Simulation summary

M06-HF gives ordered AlP0.6As0.4 (#44) a calculated smallest direct gap of 6.141 eV.

optB86b-vdW predicts that Zn3Au4Hf (#123) has a formation energy of -0.30 eV/atom.

DD-RSH-CAM gives NaO2Cl (#15) (ε_[001] = +0.5%, uniaxial) a calculated band gap of 7.28 eV.

MACE-MPA-0 (machine-learned potential) predicts that AgCuNi6Co4 (#139) has a bulk modulus of 189 GPa.

GGA-PBEsol predicts that anti-ThCr2Si2-type BiGd2O2 (biaxially strained by -2% in the (001) plane) (remark: without LO-TO splitting) has a highest zone-center phonon of 531 cm-1.

AM05 gives TlCuO2 (#166) a density of states within about 0.2 eV of the Fermi level of 0.689 states/eV per atom and a mean Fermi velocity of 1.494 10⁵ m/s.

HSE06 hybrid DFT gives CaCdAl8O14 (C2) a transverse speed of sound in a polycrystal of 3.884 km/s and an elastic Debye temperature of 561.7 K.

GGA-PBEsol predicts that MgPd2Ga (Cmcm) has an elastic Debye temperature of 277.7 K.

PET-OMat-S (machine-learned potential) gives IrAgSn4 (P4/mmm) a highest zone-centre vibration of the computed cell of 154.1 cm⁻¹.

PBEsol+DMFT gives Fe3Ni4Ga (P4/mmm) a largest lasting moment of a d shell in the paramagnet of 2.375 μB and a largest instantaneous moment of a d shell of 2.660 μB.

SG4 predicts that Ga2AgLiS4 (#82) (at the lattice parameters of LiAgGa2Se4) has a calculated band gap of 1.48 eV.

BEEF-vdW gives InAuY2 (#123) a volume of 25.4 Å³/atom.

GGA-PBEsol predicts that In2LaNaCl6 (#146) (remark: without LO-TO splitting) has a highest zone-center phonon of 251 cm-1.

WC gives GaAsTe2 (#166) a volume of 26.1 Å³/atom.

DD-RSH-CAM predicts that Zn2MgF6 (#162) has a calculated band gap of 11.49 eV.

SCAN predicts that Ga2AlP2As (I-4m2) (at 1 GPa) has a volume of 21.0 Å³/atom.